{"formula": "Bi at the Σ9 (111)/(-1-15) asymmetric [1-10] tilt boundary of an fcc Cu bicrystal", "case": "solute on the Cu site 0.7 Å away from the interface plane, boundary area of 1.00 nm² per solute atom", "xc": "r²SCAN", "remark": "this method missed its lab check", "ΔE_seg (bulk Cu substitutional reference, negative = exothermic segregation) [eV]": -0.62}
{"formula": "Sn at the Cu(001)/TiN(001) coincidence interface", "case": "area per solute 0.83 nm², supercell with 13:9 surface cells, rotation angle 33.7°, in-plane strains in TiN of 1.5% and 1.5%", "xc": "r²SCAN", "remark": "not checked against measurements; an idealized interface, with no sites tried inside the TiN", "minimum segregation energy over all sites, relative to a substitutional site in bulk Cu (negative if bound) [eV]": -0.80}